Computed values

Task: estimate the r2SCAN meta-GGA result for AsLa3Te3 (P213).
Answer: energy of formation -1.84 eV per atom